When MoSi3 (space group #70) is calculated with r²SCAN, the formation enthalpy is -0.26 eV atom⁻¹.
When Au2O (space group #129) (treated as non-magnetic) is calculated with r2SCAN+rVV10, the formation enthalpy is 0.27 eV atom⁻¹.
We ran r²SCAN on BaCuZnF7 (space group #14) and found that its formation enthalpy is -2.77 eV atom⁻¹.
When PdGa2O3 (space group #10) is calculated with r²SCAN, the formation enthalpy is -1.66 eV atom⁻¹.
When Nb2HgZn2Al2Si2 (space group #11) is calculated with r²SCAN, the formation enthalpy is -0.29 eV atom⁻¹.
We ran r2SCAN+rVV10 on Mg3NiSb (space group #62) and found that its formation enthalpy is -0.13 eV atom⁻¹.
When YCo3Si (space group #74) is calculated with r²SCAN, the formation enthalpy is -0.29 eV atom⁻¹.
When CoPtGa2Te6 (space group C2/m) is calculated with r2SCAN+rVV10, the formation enthalpy is -0.34 eV atom⁻¹.